wurtzite gallium(III) nitride, Sc–Ge defect pair (Sc_Ga–Ge_Ga), charge +1, atom: N with 1 Ge at 1.86 Å, 2 Ga at 1.97 to 1.98 Å and 1 Sc at 2.10 Å, 1.9 Å from the defect | HSE06 ΔSCF on r2SCAN geometries (remark: such values missed their lab check) | core-level N 1s binding-energy shift (relative to the perfect crystal) 0.58 eV
β-silicon nitride in P63/m, Mg–Mg defect pair (Mg_Si–Mg_Si), charge -2, atom: N with 2 Si at 1.62 to 1.65 Å and 1 Mg at 1.93 Å, 1.9 Å from the defect | r2SCAN ΔSCF (remark: such values missed their lab check) | core-level N 1s binding-energy shift (relative to the same site in the perfect crystal) -2.56 eV | core-level N 1s binding-energy shift (relative to the mean over N's sites in the perfect crystal) -2.46 eV | initial-state part of the N 1s shift (relative to the same site in the perfect crystal) -2.62 eV | final-state (screening) part of the N 1s shift (relative to the same site in the perfect crystal) 0.06 eV
hydroxylated m-HfO2(-111) slab with 2.3 singly coordinated and 2.3 bridge-bonded OH groups per nm² of surface, N atom (in C10H24N3W; bonded to C and W) of the adsorbed product of the step O-H* + W(NtBu)2(NMe2)2 → O-W(NtBu)2(NMe2)* + HNMe2, at a coverage of 0.76/nm² | r2SCAN ΔSCF on r2SCAN+rVV10 geometries (remark: not checked against measurements; the product may have lower forms) | core-level N 1s binding-energy shift (relative to N bonded to C and W in gaseous W(NtBu)2(NMe2)2) 0.29 eV | initial-state part of the N 1s shift (relative to N bonded to C and W in gaseous W(NtBu)2(NMe2)2) 1.23 eV | final-state (screening) part of the N 1s shift (relative to N bonded to C and W in gaseous W(NtBu)2(NMe2)2) -0.94 eV
Si3N4 on the polar planes of Al0.25Ga0.75N, N atom (bonded to 2 H at 1.03 to 1.04 Å, 1 Si at 1.79 Å and 1 Ga at 1.99 Å; bonded to the added H; 1.2 Å into the amorphous Si3N4 from the interface at the metal face (0001) of Al0.25Ga0.75N) at interstitial H (charge +1; 1.8 Å into the amorphous Si3N4 from the interface at the metal face (0001) of Al0.25Ga0.75N) in a stack | r2SCAN ΔSCF on HSE06 geometries (remark: atoms' shifts narrowly missed their lab check; one small model of the interface; includes a wider rearrangement of the stack; a bond of the stack has broken; includes this model's interface dipole; not converged with the cell's size) | core-level N 1s binding-energy shift (relative to the mean line inside the Al0.25Ga0.75N without the defect) 1.74 eV
silanol-terminated SiO2 (α-cristobalite, (101) face) with 4.9 single ≡Si–OH sites per nm², N atom (in a molecule with no bond to the surface; bonded to H, N and C; accepting an H bond from O, donating an H bond to O) of intact adsorbed MeNHNH2, at a coverage of 0.61/nm² | HSE06 ΔSCF on r2SCAN+rVV10 geometries (remark: not checked against measurements) | core-level N 1s binding-energy shift (relative to N bonded to H, N and C in gaseous MeNHNH2) 0.59 eV
clean NiSi(010) (Pnma setting, b the shortest axis), N atom (bonded to 2 C and Sn; one of 2 alike) of intact adsorbed Sn(NMe2)4, at a coverage of 0.44/nm² | PBEsol ΔSCF on r2SCAN+rVV10 geometries (remark: not checked against measurements; the thin slab distorts; the surface is metastable, as it has a lower form; at best metastable, as a reacted form is lower) | core-level N 1s binding-energy shift (relative to N bonded to 2 C and Sn in gaseous Sn(NMe2)4, after adding the adsorbate-free surface's work function) -1.45 eV
hydroxylated α-Al2O3(0001), with 15.3 bridging OH per nm², N atom (bonded to 2 C and In; accepting an H bond from O; one of 3 alike) of intact adsorbed In(NMe2)3, coverage 0.73 per nm² | HSE06 ΔSCF on r2SCAN+rVV10 geometries (remark: not checked against measurements) | core-level N 1s binding-energy shift (relative to N bonded to 2 C and In in gaseous In(NMe2)3) -0.93 eV
bare Cu(111), N atom (in NH2; bonded to 2 H, and to 2 Cu of the surface) of the adsorbed product of the step NH3 → NH2* + H* (NH3 dissociates at a bond to H), coverage 1.14 per nm² | r2SCAN ΔSCF on r2SCAN+rVV10 geometries (remark: not checked against measurements; the product may have lower forms) | core-level N 1s binding-energy shift (relative to N bonded to 3 H in gaseous NH3, after adding the adsorbate-free surface's work function) -3.16 eV | initial-state part of the N 1s shift (relative to N bonded to 3 H in gaseous NH3, after adding the adsorbate-free surface's work function) 1.36 eV | final-state (screening) part of the N 1s shift (relative to N bonded to 3 H in gaseous NH3, after adding the adsorbate-free surface's work function) -4.52 eV
hydroxylated monoclinic ZrO2(-111) surface (4.5 bridging OH/nm²), N atom (bonded to N and C) of intact adsorbed benzotriazole, at a coverage of 0.75/nm² | PBEsol ΔSCF on r2SCAN+rVV10 geometries (remark: not checked against measurements; at best metastable, as a reacted form is lower; a bond of the surface opens) | core-level N 1s binding-energy shift (relative to N bonded to N and C in gaseous benzotriazole) -0.79 eV
a-InGaZnO4 functionalized with OH at 6.9 groups/nm², N atom (in C12H29N3Ta; bonded to 2 C and Ta, and to Ga of the surface) of the adsorbed product of the step O-H* + Ta(NtBu)(NEt2)3 → O-Ta(NtBu)(NEt2)2* + HNEt2, at a coverage of 0.86/nm² | r2SCAN ΔSCF on r2SCAN+rVV10 geometries (remark: not checked against measurements; one small patch, and a learned potential made the glass; the surface is metastable, as it has a lower form; the product may have lower forms) | core-level N 1s binding-energy shift (relative to N bonded to 2 C and Ta in gaseous Ta(NtBu)(NEt2)3) 0.46 eV | initial-state part of the N 1s shift (relative to N bonded to 2 C and Ta in gaseous Ta(NtBu)(NEt2)3) 1.32 eV | final-state (screening) part of the N 1s shift (relative to N bonded to 2 C and Ta in gaseous Ta(NtBu)(NEt2)3) -0.86 eV
silicon (100) surface (2×1) whose dimers each carry one hydrogen atom and one OH group, with all the groups on the same side of the row, N atom (in a molecule with no bond to the surface; bonded to H and 2 Si; accepting an H bond from O, donating an H bond to O) of intact adsorbed SiMe3(NHSiMe3), at a coverage of 0.85/nm² | PBEsol ΔSCF on r2SCAN+rVV10 geometries (remark: not checked against measurements; the surface is metastable, as it has a lower form) | core-level N 1s binding-energy shift (relative to N bonded to H and 2 Si in gaseous SiMe3(NHSiMe3)) -0.76 eV
wurtzite aluminum nitride, Y–Be defect pair (Y_Al–Be_Al), charge -1, atom: N with 1 Be at 1.74 Å, 2 Al at 1.83 Å and 1 Y at 2.13 Å, 1.7 Å from the defect | r2SCAN ΔSCF (remark: such values missed their lab check) | core-level N 1s binding-energy shift (relative to the perfect crystal) -1.56 eV | initial-state part of the N 1s shift (relative to the perfect crystal) -1.42 eV | final-state (screening) part of the N 1s shift (relative to the perfect crystal) -0.14 eV